HISS gives C replacing O, plus added H, near the interface of an amorphous HfO₂ layer on amorphous In₃GaZn₂O₈ (0.5 angstroms inside the In₃GaZn₂O₈ (amorphous) from interface 1) (remark: one site in one model; a metastable level in HSE06; the glass itself may hold the carrier; the same calculation in HSE06 missed its lab check) a +2/+1 trap level above the valence band edge of amorphous In₃GaZn₂O₈ of 2.59 eV, a +1/0 trap level above the valence band edge of amorphous In₃GaZn₂O₈ of 2.89 eV and a 0/-1 trap level above the valence band edge of amorphous In₃GaZn₂O₈ of 2.61 eV.